{"formula": "amorphous InGaZnO4 generated with a cooling rate of 3 K/ps", "case": "Ga atom (bonded to 4 O at 1.80 to 1.90 Å), defect-free, quenched sample 2", "xc": "LAK on r2SCAN geometries", "remark": "such values missed their lab check; a learned potential made the glass", "C_Q (e²qQ/h) of ⁷¹Ga [MHz]": -15.2}